First-principles data

According to DD-r2SCAN, a substitutional iron impurity (FeC) in C (Fd-3m, no. 227) (global-minimum configuration found for each charge state) has an E(+1/0) - E_VBM of 0.50 eV, a pressure coefficient of ε(+1/0) − E_V of -1 meV/GPa and a pressure dependence of the (+1/0) level depth below E_C, d(E_C − E_T)/dP of 7 meV/GPa.
At the HSE06 (relaxed in HSE06) level, an interstitial O2 molecule in amorphous In-Ga-Zn oxide (In:Ga:Zn = 5:1:3) (remark: a learned potential made the glass; not checked against measurements, and a related check on crystals missed) shows a site-to-site standard deviation of the effective correlation energy U at void-adjacent sites of 0.25 eV.